First-principles data

r2SCAN gives HfTiTa2B4 (space group Pmm2) a calculated band gap of 0.0 eV.